DFT results

compound, space group, functional, hole conductivity effective mass (directional harmonic mean) [m_e]
CuAg2C3N3Se3, Cm, r2SCAN+D4, 0.596